(110)-oriented orthorhombic ordered AlAs0.5Sb0.5 surface [No. 38], 7.7 Å thick film / GGA-PBEsol / mean density of states in a window of roughly ±0.2 eV centred on EF 0.170 states/eV per atom
(11-20)-oriented trigonal SnMn2F6 surface [No. 162], 5.5 Å thick film / r²SCAN / maximum local spin moment 4.279 μB
(100)-oriented tetragonal Ga3NbTi4 surface [No. 139], 4.4 Å thick film / r²SCAN / mean nearest-neighbor separation 2.605 Å / vertical distance between the film's topmost and bottommost nuclei 2.936 Å / minimum interatomic distance 2.589 Å
tetragonal VTi2CN2 [No. 139], nickel substitutional on vanadium (Ni_V), 1 out of 5 / BLYP (remark: doubtful: it includes the strain energy of another functional's geometry) / ΔE_sub 3.03 eV
tetragonal Ga2AuAgSe4 [No. 82], cadmium substitutional on gallium (CdGa) (site 1 of 2), 1 out of 10 / HSE / ΔE_sub 1.08 eV
(110)-oriented cubic MnCr2V surface [No. 216], 4.0 Å thick film / PBEsol+DMFT / largest long-lived d-shell local moment in the paramagnetic state 3.883 μB / largest instantaneous d-electron local moment 4.062 μB
MgTi5Ni6 [C2/m], Nb substituting for Ti (site 2 of 3), 1 in 10 / r²SCAN / ΔE_sub 0.67 eV
YPdAl [Pnma], neutral Al interstitial, 24-atom cell / HSE / mean density of states in a window of roughly ±0.4 eV centred on EF 0.417 states/eV per atom
Y6RhIn2 [P-62m], neutral In interstitial, 27-atom cell, from the pure elements / HSE (remark: doubtful: it includes the strain energy of another functional's geometry) / energy of formation 0.03 eV
rhombohedral AgRh3Ba8 [No. 166], neutral rhodium vacancy (VRh), 24 atoms/cell / BEEF-vdW / mean density of states in a window of roughly ±0.4 eV centred on EF 0.714 states/eV per atom
hexagonal WV2 [No. 194] / HSE / mean density of states in a window of roughly ±0.4 eV centred on EF 0.428 states/eV per atom
monoclinic AlCuSSe [No. 9] / r²SCAN / average electron effective mass 0.20 m_e
cubic ordered Mg2Si0.25Sn0.75 [No. 221] / r2SCAN+SOC / computed E_LUMO − E_HOMO 0.179 eV
monoclinic Ga4ZnMgO8 [No. 12], neutral oxygen vacancy (VO) (next to 3 Ga and 1 Zn), 28-site supercell, all Δμ = 0 relative to the elemental phases / r2SCAN+rVV10 / energy of formation 5.22 eV
Ta3Mo2 [I4/mmm], neutral Mo vacancy, 25-atom cell, Mo-rich / r²SCAN / energy of formation 3.30 eV
(100)-oriented tetragonal Rh2CaGe2 surface [No. 139], 8.2 Å thick film / r2SCAN+rVV10 / surface formation energy 1.75 J/m²
rock-salt HfC [Fm-3m], Pd substituting for Hf, 12.5% Pd / TM / mean density of states in a window of roughly ±0.4 eV centred on EF 0.150 states/eV per atom
(110)-oriented B2 AlOs surface, 10.6 Å thick film / optB88-vdW / electron work function 5.14 eV
tetragonal RhIrLaSb2 [No. 129], neutral antimony vacancy (VSb) (4-fold site), 30-site supercell, all Δμ = 0 relative to the elemental phases / HSE (remark: doubtful: it includes the strain energy of another functional's geometry) / energy of formation 2.80 eV
(100)-oriented tetragonal Ir2EuSi2 surface [No. 139], 8.1 Å thick film / HSE / electron work function 4.25 eV
cubic Ni2Ti4O [No. 227], manganese substitutional on nickel (MnNi), 1 out of 8 / HSE / mean density of states in a window of roughly ±0.4 eV centred on EF 0.371 states/eV per atom / spin polarization ratio near the Fermi energy 8.30 % / total magnetic moment per cell 8.541 μB / maximum local spin moment 3.591 μB
trigonal SnMo2WS8 [No. 156], neutral oxygen at an interstitial site (O_i), 36-site supercell, all Δμ = 0 relative to the elemental phases / MS0 (remark: doubtful: it includes the strain energy of another functional's geometry) / energy of formation -0.41 eV
(110)-oriented half-Heusler PdZrGe surface [No. 216], 4.3 Å thick film / HSE / EA 3.50 eV
monoclinic InHg2CuSe4 [No. 8], neutral copper vacancy (VCu), 32 atoms/cell / r²SCAN / average outward displacement of the defect's nearest neighbors -0.037 Å / max. displacement of host atoms 0.158 Å
rhombohedral LuLiC2O6 [No. 148], indium substitutional on lutetium (InLu), 1 out of 4 / GGA-PBEsol / computed largest spacing between adjacent energy levels near the Fermi level 3.944 eV / computed E_LUMO − E_HOMO 3.944 eV
BaI4 [P-1], (100) surface, 17.2 Å film / HSE / surface formation energy 0.11 J/m²
(110)-oriented tetragonal SnPb3Se3Te surface [No. 99], 12.6 Å thick film / HISS (remark: doubtful: it includes the strain energy of another functional's geometry) / surface formation energy 0.14 J/m²
tetragonal Ni9MoTi2 [No. 123] / r²SCAN / unit cell dimension a 3.577 Å / cell length c 10.79 Å
(110)-oriented monoclinic CoSrTeO5 surface [No. 15], 10.4 Å thick film / r2SCAN+rVV10 / net spin moment 0.38 μB per atom
(010)-oriented orthorhombic Cd2MgSe3 surface [No. 44], 6.4 Å thick film / N12 (remark: doubtful: it includes the strain energy of another functional's geometry) / surface formation energy 0.28 J/m²
tetragonal Pd3Fe [No. 139] / BLYP / net spin moment 1.00 μB per atom; vs experiment: Pd3Fe (Cu3Au type, Pm-3m): saturation moment per atom 1 μB (approximate value)
cubic PtCo2Te4 [No. 227], neutral platinum vacancy (VPt), 28 atoms/cell / r²SCAN / average outward displacement of the defect's nearest neighbors -0.015 Å / max. displacement of host atoms 0.022 Å